Computed values

| Crystal | System | Method | Remark | Result |
|---|---|---|---|---|
| low-density a-InGaZnO4 model with ρ = 5.53 g·cm⁻³ | Ga atom (bonded to 4 O; 3.57 Å from the defect) at an O vacancy (charge +2; the missing O was bonded to 2 In and 1 Zn; nearest metals Zn at 2.8 Å, In at 2.9 Å, Zn at 3.2 Å, In at 3.3 Å and Ga at 3.6 Å) | r²SCAN | such values missed their lab check; a learned potential made the glass | nuclear quadrupole coupling constant C_Q of ⁷¹Ga -9.0 MHz; electric-field-gradient (EFG) asymmetry η 0.41 |
| amorphous Ga2O3 | Ga atom (with a share of the trapped electrons; neighbours O at 1.95, 1.97 and 1.98 Å; nearest metal Ga at 2.46 Å; 2.45 Å from the defect) at an O vacancy holding one H (charge -1; as H on metal; the missing O was bonded to 3 Ga; nearest metals Ga at 1.7 Å, Ga at 1.8 Å, Ga at 2.5 Å, Ga at 3.0 Å and Ga at 3.7 Å) | LAK on r2SCAN geometries | such values missed their lab check; a learned potential made the glass; metals trap two of the electrons, and in HSE06 such forms are almost never as stable as charge +1 | nuclear quadrupole coupling constant C_Q of ⁷¹Ga 25.7 MHz; electric-field-gradient (EFG) asymmetry η 0.42 |
| amorphous indium gallium zinc oxide with an atomic ratio of In:Ga:Zn = 1:3:6 | Ga atom (neighbours O at 1.86, 1.90 and 1.91 Å; H at 1.59 Å; nearest metal Zn at 2.90 Å; 1.59 Å from the defect) at an O vacancy holding two H (charge +2; as one H on metal and a hydroxyl; the missing O was bonded to 1 Ga and 3 Zn; nearest metals Ga at 1.8 Å, Zn at 2.1 Å, Zn at 2.3 Å, Zn at 2.8 Å and Zn at 3.3 Å) | LAK on r2SCAN geometries | such values missed their lab check; a learned potential made the glass; the structure isn't a minimum in HSE06 | nuclear quadrupole coupling constant C_Q of ⁷¹Ga -11.0 MHz; electric-field-gradient (EFG) asymmetry η 0.39 |
| amorphous In-Ga-O with In:Ga = 3:1 | Ga atom (bonded to 5 O at 1.85 to 2.07 Å), defect-free, quenched sample 1 | r2SCAN with semicore states | such values missed their lab check; a learned potential made the glass | nuclear quadrupole coupling constant C_Q of ⁷¹Ga -17.9 MHz |
| amorphous In-Ga-Zn oxide (In:Ga:Zn = 1:3:2) | Ga atom (bonded to 4 O; 3.64 Å from the defect) at interstitial H (charge -1; as H on metal; nearest metals Zn at 1.8 Å, In at 1.8 Å, Ga at 2.6 Å, Zn at 2.9 Å and Zn at 3.0 Å) | LAK on r2SCAN geometries | such values missed their lab check; a learned potential made the glass; usually not the lowest form at this charge | nuclear quadrupole coupling constant C_Q of ⁷¹Ga 15.3 MHz |
| amorphous In-Ga-Zn oxide (In:Ga:Zn = 1:1:4) | Ga atom (bonded to 4 O; 2.97 Å from the defect) at interstitial H (charge -1; as a hydroxyl; nearest metals Ga at 2.4 Å, Zn at 2.5 Å, Zn at 2.6 Å, Ga at 2.8 Å and Ga at 3.0 Å) | HSE06 on r2SCAN geometries | such values missed their lab check; a learned potential made the glass; it may ionize in a larger cell; metals trap two of the electrons, and in HSE06 such forms are almost never as stable as charge +1 | nuclear quadrupole coupling constant C_Q of ⁷¹Ga -9.2 MHz |
| amorphous In-Ga-Zn oxide (In:Ga:Zn = 1:4:1) | Ga atom (neighbours O at 1.93, 1.95, 1.98 and 2.02 Å; H at 1.56 Å; nearest metal Ga at 3.01 Å; 1.56 Å from the defect) at interstitial H (charge -1; as H on metal; nearest metals Ga at 1.6 Å, Zn at 2.5 Å, Ga at 2.7 Å, In at 2.9 Å and In at 3.3 Å) | HSE06 on r2SCAN geometries | such values missed their lab check; a learned potential made the glass; usually not the lowest form at this charge | nuclear quadrupole coupling constant C_Q of ⁷¹Ga -23.1 MHz; electric-field-gradient (EFG) asymmetry η 0.56 |
| amorphous In-Ga-O with In:Ga = 2:1 | Ga atom (with a share of the trapped electrons; neighbours O at 1.84, 1.91 and 1.95 Å; nearest metal In at 2.92 Å; 2.02 Å from the defect) at an O vacancy (charge 0; the missing O was bonded to 1 In and 2 Ga; nearest metals Ga at 2.0 Å, In at 2.1 Å, Ga at 2.3 Å, In at 2.4 Å and In at 3.2 Å) | LAK on r2SCAN geometries | such values missed their lab check; a learned potential made the glass | nuclear quadrupole coupling constant C_Q of ⁷¹Ga -14.2 MHz; electric-field-gradient (EFG) asymmetry η 0.84 |